Calculated properties

We ran vdW-DF3-opt1 on the (10-10) surface of Rh2Al3 in P-3m1 (10.8 Å film) (remark: doubtful: it includes the strain energy of another functional's geometry) and found that its surface energy γ is 2.13 J/m².
When CoGa$_{2}$Al$_{6}$(001) surface in Immm (12.5 Å thin film) is calculated with r2SCAN, the mean distance to the closest neighbouring atom is 2.428 Å, the distance between the top and bottom atomic planes of the slab is 10.73 Å and the shortest nearest-neighbor distance is 2.338 Å.
When neutral Mn on the Ga site in Ti$_{2}$MnRh$_{2}$CuGa$_{2}$ in P$\bar{4}$m2 (32-atom simulation cell) is calculated with r2SCAN, the density of states N(E) averaged over approximately E$_{F}$ ± 0.4 eV is 0.400 states/eV per atom, the spin polarization P close to the Fermi level is 6.97 %, the net magnetic moment of the simulation cell (spin only) is 4.336 Bohr magnetons and the largest local spin magnetic moment μ$_{spin}$ is 3.923 Bohr magnetons.
We ran HSE06 on Ca$_{3}$NiIn$_{3}$Ge$_{2}$(10$\bar{1}$0) surface in P$\bar{6}$2m (12.6 Å thin film) and found that its density of states N(E) averaged over approximately E$_{F}$ ± 0.2 eV is 0.415 states/eV per atom.
We ran rev-vdW-DF2 on SrPbZn2O2S2 in P3m1 and found that its electron effective mass is 0.28 mₑ.
When MgY$_{5}$Sc$_{4}$ in P4/mmm is calculated with PET-OMAD-S (machine-learned potential), the formation energy per atom is 0.03 eV/atom.
We ran PBEsol on an Ir dopant on a Fe site in L10 NiFe (site fraction 1/16) and found that its substitution energy E$_{sub}$ is 0.09 eV.
When a Cl dopant on a Te site in Th3P4-type La$_{3}$Te$_{4}$ (site fraction 1/16) is calculated with PBEsol, the density of states N(E) averaged over approximately E$_{F}$ ± 0.4 eV is 0.725 states/eV per atom.
We ran PBEsol on an O dopant on a F site in Fr$_{2}$NaTlF$_{6}$ in Fm$\bar{3}$m (dopant: O, 16.7%) and found that its calculated maximum bandgap in the neighbourhood of the Fermi energy is 2.997 eV and its calculated electronic gap between occupied and empty levels is 0.000 eV.
We ran HSE06+D3 on Zr3TiS8 in R-3m and found that its volume per atom is 22.8 Å³ per atom.
We ran PBEsol on Zr$_{5}$Ru$_{4}$Cu(110) surface in P4/mmm (6.8 Å thin film) and found that its density of states N(E) averaged over approximately E$_{F}$ ± 0.2 eV is 0.819 states/eV per atom.
We ran HSE06 on a N dopant on an O site (site 2 of 2) in LaSi$_{2}$TaO$_{8}$ in I$\bar{4}$ (site fraction 1/32) and found that its ⟨d$_{NN}$⟩ at the dopant site is 1.756 Å.
When a 2D slab of LuSbI$_{6}$ in C2 (layer count 3) is calculated with r²SCAN+D4, the cleaving energy is 0.15 J/m².
When Zr$_{2}$ZnIn(110) surface in Pmmm (7.4 Å thin film) is calculated with vdW-DF2, the density of states N(E) averaged over approximately E$_{F}$ ± 0.2 eV is 1.302 states/eV per atom.
We ran HSE06 on Na substituting for Al in purple plague (AuAl2) in Fm-3m (6.25% Na) and found that its density of states N(E) averaged over approximately E$_{F}$ ± 0.4 eV is 0.287 states/eV per atom.
We ran TM on SrCO3 in Ama2 (remark: doubtful: it includes the strain energy of another functional's geometry) and found that its formation energy per atom is -2.27 eV/atom. When SrCO3 (Pnma) is measured, the formation enthalpy is -1220.1 kJ/mol (298 K).
We ran TM on Ba$_{2}$IrO$_{4}$(001) surface in I4/mmm (13.2 Å thin film) and found that its density of states N(E) averaged over approximately E$_{F}$ ± 0.2 eV is 0.547 states/eV per atom.
When AlB$_{3}$As$_{4}$(11$\bar{2}$0) surface in R3m (3.5 Å thin film) is calculated with r2SCAN, the VBM depth below vacuum is 5.74 eV.
We ran HSE06 on a neutral Cu interstitial in La3MoO6 in R-3 (40-atom cell) (remark: not the ground state) and found that its calculated maximum bandgap in the neighbourhood of the Fermi energy is 1.176 eV, its calculated electronic gap between occupied and empty levels is 1.176 eV and its largest local spin magnetic moment μ$_{spin}$ is 1.999 Bohr magnetons.
When neutral In on the Ti site in CuTi$_{4}$InSe$_{8}$ in I$\bar{4}$m2 (28-site supercell, all Δμ = 0 relative to the elemental phases) is calculated with PET-OMat-S (machine-learned potential), the energy of formation is 1.86 eV.
When a neutral Ni vacancy in Co2Ni3Cu in P-3m1 (36-atom cell, from the pure elements) is calculated with r2SCAN, the energy of formation is 1.57 eV.
When P substituting for N (next to 2 Al and 4 Y) in Y3Sc2AlN6 in Cm (4.17% P) is calculated with HSEsol, the calculated maximum bandgap in the neighbourhood of the Fermi energy is 1.154 eV and the calculated electronic gap between occupied and empty levels is 1.154 eV.
We ran HSE06 on ordered In$_{0.25}$Ga$_{0.75}$As in Amm2 and found that its mean distance to the closest neighbouring atom is 2.479 Å, its lattice parameter a is 4.091 Å, its unit cell dimension b is 9.916 Å, its unit-cell parameter c is 10.12 Å, its average distance from In to its 4 nearest neighbors is 2.604 Å and its average distance from Ga to its 4 nearest neighbors is 2.485 Å.
We ran PBEsol+SOC on Cs$_{2}$H$_{2}$SSe in P$\bar{1}$ and found that its hole effective mass m$_{h}$* harmonically averaged over directions is 0.974 mₑ.
When Cu$_{2}$HgSiSe$_{2}$Te$_{2}$(110) surface in Fmm2 (5.9 Å thin film) is calculated with HSE06, the calculated E$_{g}$ is 0.67 eV.
When CsNa2TaSeS3 in Cm is calculated with PBEsol, the electron effective mass is 1.01 mₑ.
When Si substituting for Sb in SrMn2Sb2 in P-3m1 (1 in 12) is calculated with HSE06 (remark: doubtful: it includes the strain energy of another functional's geometry), the substitution energy E$_{sub}$ is 1.83 eV.
When BaMg$_{2}$AgGa(100) surface in I4mm (9.3 Å thin film) is calculated with r2SCAN, the density of states N(E) averaged over approximately E$_{F}$ ± 0.2 eV is 0.527 states/eV per atom.
We ran r2SCAN on Zn$_{2}$GeSi$_{2}$O$_{8}$ in C2/m and found that its lattice parameter a is 12.61 Å, its unit cell dimension b is 2.944 Å, its unit-cell parameter c is 9.471 Å, its crystallographic density D$_{x}$ is 4.569 g/cm3, its mean distance to the closest neighbouring atom is 1.713 Å and its conventional unit-cell parameter β is 126.7 degrees.
When CaSc$_{4}$NiO$_{8}$ in R3m is calculated with HSE06, the calculated maximum bandgap in the neighbourhood of the Fermi energy is 4.905 eV, the calculated electronic gap between occupied and empty levels is 4.905 eV and the largest local spin magnetic moment μ$_{spin}$ is 1.735 Bohr magnetons.
We ran HSE12s on SrPd$_{4}$Si$_{2}$(001) surface in P4$_{2}$/mnm (7.5 Å thin film) and found that its electron work function is 3.46 eV.
We ran TASK on a Sn dopant on a Ga site (site 2 of 6) in Ga$_{3}$P$_{2}$As in P3m1 (site fraction 1/24) (remark: doubtful: the moment doesn't fit the electron count, so bands are partly filled on this k-mesh) and found that its net magnetic moment of the simulation cell (spin only) is 0.708 Bohr magnetons and its largest local spin magnetic moment μ$_{spin}$ is 0.094 Bohr magnetons.